rSCAN predicts that rhombohedral GaAlPSb (R3m) (remark: doubtful) has a N(E) within ~0.2 eV of EF of 0.017 states/eV per atom.